cubic CsGeI3 (Pm-3m) by CHGNet 0.3.0 (machine-learned potential) (remark: without LO-TO splitting) -> top zone-centre optical mode 61 cm^-1
RbYMo₂O₆ (P4/mmm), at the lattice parameters of RbYV₂O₆ by DFT-r2SCAN -> total DOS at the Fermi energy 0.315 states/eV per atom